We ran detailed balance with unit sticking on r²SCAN+rVV10//rev-vdW-DF2 on the cyclo-CH2CH2CH2CH2CH2CH2CH2CH2 adsorption structure on Rh(100) (remark: the same calculation in rev-vdW-DF2 missed its lab check on binding energies) and found that its log10(k_des/s⁻¹) at 200 °C is 4.0, its log10(k_des/s⁻¹) at 300 °C is 6.1 and its log10(k_des/s⁻¹) at 400 °C is 7.6.
When Al(N(CH3)2)2(Me-amd) adsorbed on Al/Cu-terminated θ-CuAl2(101) (Me-amd: N,N'-dimethylacetamidinate) is calculated with detailed balance with unit sticking on r²SCAN+rVV10//rev-vdW-DF2 (remark: the same calculation in rev-vdW-DF2 missed its lab check on binding energies), the log10(k_des/s⁻¹) at 200 °C is -3.4, the log10(k_des/s⁻¹) at 300 °C is 1.1 and the log10(k_des/s⁻¹) at 400 °C is 4.2.
When Al(acac)Cl2 adsorbed on Al-terminated NiAl(100) (acac: acetylacetonate) is calculated with detailed balance with unit sticking on rev-vdW-DF2 (remark: this method missed its lab check on binding energies; an adsorbate has partly split), the log10(k_des/s⁻¹) at 200 °C is -18.0, the log10(k_des/s⁻¹) at 300 °C is -11.4 and the log10(k_des/s⁻¹) at 400 °C is -6.9.